Relaxed structures from a DFT study of Sn on Sb's site in GaAlSb2 (P-4m2)

They can include metastable forms and reference structures, such as a clean host or a free molecule. Learned potentials proposed many of the starting structures, and made any amorphous part.

A periodic cell (Al12Ga12Sb23Sn, charge +1, net moment 2 μB), relaxed in DD-RSH-CAM:
48
Lattice="-4.3383 -8.6766 -6.1288 4.3383 -8.6766 6.1288 -8.6766 4.3383 6.1288" pbc="T T T"
Al -6.55 -6.519 -3.104
Sb -6.503 -8.682 -1.553
Sb -6.499 -4.347 -1.55
Sb -2.162 -13.007 -1.531
Sb -2.155 -8.684 -1.528
Sb -2.157 -4.346 -1.535
Ga -0.014 -13.014 0.017
Ga -4.34 -8.671 -0.017
Ga -4.333 -4.352 -0.018
Ga -8.669 -4.343 -0.006
Ga -0.018 0.005 0.011
Sb -4.338 -10.845 1.528
Sb -0.008 -10.836 1.547
Sb -8.66 -6.519 1.528
Sb -4.337 -6.516 1.53
Sb 0.007 -6.513 1.545
Sb -8.627 -2.17 1.538
Sb -4.314 -2.175 1.515
Sb 0.015 -2.181 1.525
Sn 0.025 -15.174 1.57
Al -10.808 -2.182 3.04
Al -2.155 -2.178 3.049
Al -6.506 -10.832 3.064
Al -2.18 -10.834 3.065
Al 2.158 -10.849 3.068
Al -10.837 -6.499 3.052
Al -6.501 -6.504 3.063
Al -2.17 -6.506 3.057
Al -6.465 -2.178 3.054
Sb -6.509 -13 4.61
Sb -6.513 -8.675 4.613
Sb -2.178 -8.668 4.6
Sb 2.163 -8.669 4.602
Sb -6.498 -4.341 4.596
Sb -2.171 -4.341 4.588
Sb -6.498 -0.005 4.585
Ga -4.34 -8.674 6.134
Ga -0.012 -8.676 6.123
Ga -8.668 -4.331 6.119
Ga -4.333 -4.336 6.125
Ga -0.007 -4.329 6.115
Ga -8.666 -0.018 6.112
Ga -4.335 -0.008 6.12
Sb -4.356 -6.502 7.668
Sb -0.043 -6.497 7.658
Sb -4.331 -2.175 7.662
Al -2.202 -6.506 9.197
Al -6.501 -2.16 9.193

A periodic cell (Al12Ga12Sb23Sn, charge +1), relaxed in DD-RSH-CAM:
48
Lattice="-4.3383 -8.6766 -6.1288 4.3383 -8.6766 6.1288 -8.6766 4.3383 6.1288" pbc="T T T"
Al -6.514 -6.512 -3.09
Sb -2.175 -13.006 -1.541
Sb -6.523 -8.677 -1.53
Sb -2.148 -8.672 -1.521
Sb -6.527 -4.34 -1.529
Sb -2.149 -4.341 -1.515
Ga -4.339 -8.67 -0.027
Ga -8.676 -4.324 -0.004
Ga -4.341 -4.343 -0.032
Sb -0.01 -10.885 1.542
Sb -4.347 -10.841 1.523
Sb -8.669 -6.506 1.533
Sb -4.334 -6.505 1.523
Sb 0.005 -6.507 1.546
Sb -4.314 -2.173 1.525
Sb 0.015 -2.13 1.539
Sn 0.001 -15.179 1.612
Sb -8.644 -2.162 1.563
Al -6.496 -6.497 3.042
Al -10.828 -2.17 3.043
Al -2.185 -10.851 3.052
Al 2.158 -10.864 3.054
Al -6.499 -10.842 3.062
Al -10.829 -6.489 3.053
Al -2.173 -6.51 3.054
Al -6.469 -2.17 3.051
Al -2.154 -2.165 3.054
Sb -6.504 -13.025 4.593
Sb -6.513 -8.66 4.592
Sb -2.177 -8.68 4.598
Sb 2.166 -8.686 4.596
Sb -6.499 -4.34 4.6
Sb -2.167 -4.341 4.593
Sb -6.493 0.002 4.602
Ga -8.675 -12.968 6.096
Ga -8.684 -8.729 6.1
Ga -4.347 -8.686 6.121
Ga -0.004 -8.676 6.114
Ga -8.667 -4.35 6.121
Ga -4.332 -4.336 6.126
Ga 0.001 -4.342 6.119
Ga -8.661 0.011 6.116
Ga -4.328 -0.013 6.134
Sb -4.357 -6.51 7.669
Sb -0.022 -6.51 7.675
Sb -4.337 -2.179 7.683
Al -2.186 -6.517 9.172
Al -6.504 -2.17 9.193
